Calculated properties

1. N2 on Cl-precovered Rh(111) (7.0 Cl/nm²), surface cell area 1.01 nm²: RPBE//rev-vdW-DF2 (remark: the same calculation in rev-vdW-DF2 missed its lab check on clean surfaces) adsorbate binding energy (negative = attractive) 0.04 eV
2. HMe-amd adsorbed on Al-terminated RuAl(100), HMe-amd: N,N'-dimethylacetamidine: rev-vdW-DF2 (remark: this method missed its lab check) adsorbate binding energy (negative = attractive) -1.97 eV, formation energy referenced to gas-phase CH4, NH3 and H2 2.58 eV
3. HfCp2Cl2 adsorbed on amorphous Al2O3 with 7.2 OH per nm², associative (non-dissociative) adsorption at 0.90 nm⁻²: ωB97M-V//r2SCAN+rVV10 (remark: not checked against measurements; one small patch, and a learned potential made the glass; the surface is metastable, as it has a lower form) electronic adsorption energy ΔE_ads, exothermic negative -1.53 eV
4. SiF3I on the mixed cobalt/silicon-terminated CoSi (100) surface: optB88-vdW//rev-vdW-DF2 (remark: the same calculation in rev-vdW-DF2 missed its lab check) adsorbate binding energy (negative = attractive) -0.79 eV, E_form using HF, SiH4, HI and H2 gases as references -5.39 eV
5. acetylacetone (enol) adsorbed on Si(111), with one H on each top Si atom, associative (non-dissociative) adsorption at 0.87 nm⁻²: RPBE-D3//r2SCAN+rVV10 (remark: not checked against measurements; at best metastable, as a reacted form is lower in r2SCAN+rVV10) electronic adsorption energy ΔE_ads, exothermic negative -0.34 eV
6. AlMeCl2 adsorbed on α-cristobalite SiO2(101) with 2.4 OSiMe3 and 2.4 OH per nm², associative (non-dissociative) adsorption at 0.61 nm⁻²: ωB97M-V//r2SCAN+rVV10 (remark: not checked against measurements; distant slab atoms move, so it may depend on the cell's size; one of several forms of this termination; counts from the monomer, though the vapour can be largely dimers) electronic adsorption energy ΔE_ads, exothermic negative -1.50 eV
7. NH3 adsorbate on a distorted, bare cubic TaN(100) slab, associative (non-dissociative) adsorption at 0.65 nm⁻²: RPA@PBEsol//r2SCAN+rVV10 (remark: not checked against measurements; the thin slab distorts; the surface is metastable, as it has a lower form) electronic adsorption energy ΔE_ads, exothermic negative -1.25 eV
8. CH3NCH2 surface species on an Al3Ta(110) slab with aluminum termination: rev-vdW-DF2 (remark: this method missed its lab check) adsorbate binding energy (negative = attractive) -1.58 eV, formation energy referenced to gas-phase CH4, NH3 and H2 1.53 eV
9. iPrOH adsorbed on fluorinated monoclinic HfO2(-111), with 18.3 F per nm², associative (non-dissociative) adsorption at 0.76 nm⁻²: r2SCAN+rVV10 (remark: not checked against measurements; the surface is metastable, as it has a lower form; a bond of the surface opens) electronic adsorption energy ΔE_ads, exothermic negative -1.54 eV
10. octafluorocyclobutane adsorbed on Si0.5Ge0.5(100)-(2×1), with one H on each dimer atom, associative (non-dissociative) adsorption at 0.82 nm⁻²: HSE06-D3//r2SCAN+rVV10 (remark: not checked against measurements; one random arrangement of the alloy) electronic adsorption energy ΔE_ads, exothermic negative -0.26 eV
11. MoOBr adsorbed on the Mo (111) facet: RPBE//rev-vdW-DF2 (remark: the same calculation in rev-vdW-DF2 missed its lab check) adsorbate binding energy (negative = attractive) -5.60 eV, formation energy relative to Mo(s), HBr(g), H2O(g) and H2(g) -2.92 eV
12. Al(N(CH3)2)2F adsorbed on a (110)-oriented, aluminum-terminated Al3Ti substrate: rev-vdW-DF2 (remark: this method missed its lab check) adsorbate binding energy (negative = attractive) -2.84 eV, formation energy E_f with respect to solid aluminum and gaseous CH4, NH3, HF and H2 -0.87 eV